Simulation summary

Q: What does PBEsol give for AlInSe2 (No. 8) (remark: doubtful: it relaxed to a cell whose proportions differ from the given one's by over 8%)?
A: The formation energy is -0.61 eV/atom.

Task: estimate the r²SCAN+D3(BJ)-ATM result for K3RbAg2Bi2 (No. 6).
Answer: volume 35.8 Å³/atom

Task: estimate the r2SCAN result for BaPt3Ag2 (P6/mmm).
Answer: lowest optical phonon at the zone centre (negative if imaginary) 32.96 cm⁻¹

Q: What does PBEsol give for Mg2B3 (No. 12)?
A: The formation energy is 0.63 eV/atom.

Q: What does r2SCAN give for Ba2LuPO6 (No. 225)?
A: The volume is 12.6 Å³/atom.

Q: What does SevenNet-0 (machine-learned potential) give for Ga3AlP2Sb2 (No. 156)?
A: The bulk modulus is 51 GPa.

Q: What does WC give for LaInS2 (No. 166)?
A: The hole mass (harmonic mean over directions) is 0.358 m_e, the shear modulus (Hill average) is 22.98 GPa, the Young's modulus (Hill average) is 59.29 GPa, the elastic constant C11 is 78.01 GPa and the elastic constant C12 is 26.59 GPa.

Q: What does vdW-DF3-opt1 give for Hf2Cr3Mn (No. 166) (+3.6% axial strain in the [11-20] direction)?
A: The density of states within about 0.2 eV of the Fermi level is 0.706 states/eV per atom, the energy relative to the unstrained cell is 11.22 meV/atom and the uniaxial stress, positive in tension is 7.023 GPa.